r2SCAN meta-GGA run on CrAg3Te4 (space group Ima2, no. 46) finished: volumetric mass density = 6.541 g/cm3, average nearest-neighbour interatomic distance = 2.701 Å, lattice parameter a = 8.646 Å, lattice constant b = 8.706 Å, unit cell dimension c = 11.95 Å